First-principles data

Compound & System & Theory & Remark & Stable charge with the Fermi level at the VBM of GaN [e] & Stable charge with the Fermi level at the CBM of GaN [e] \\
\hline
O vacancy with added H and F near the interface of Al2O3 on GaN(0001) & depth 0.8 Å in a-Al$_2$O$_3$ from interface 1 with the Ga face (0001) of GaN & HISS & one site in one model; shallow levels aren't counted & 2 & 0.00 \\
nitrogen vacancy (V_N) in the vicinity of the HfO$_2$/GaN(0001) interface & 0.9 Å inside GaN from its N-polar (000$\bar{1}$) interface with HfO$_2$ (interface 2), bonded to 3 Ga and 1 Hf & DFT-r2SCAN & one site in one model; shallow levels aren't counted; the defect moves or rebonds away from this site; includes a wider rearrangement of the stack & 3 & -1 \\
Ga vacancy near the SiO$_2$/GaN interface, polar faces & 3.3 Å inside GaN from interface 1, SiO$_2$/GaN on the (0001) Ga face & DFT-HSE06 & one site in one model; shallow levels aren't counted; the defect moves or rebonds away from this site & 3 & -3 \\
F substituting for N near the Si$_3$N$_4$/GaN interfaces on both polar faces & 6.1 Å inside GaN from interface 1, Si$_3$N$_4$/GaN on the (0001) Ga face & DFT-HSE06 & one site in one model; shallow levels aren't counted & 2 & 0.00 \\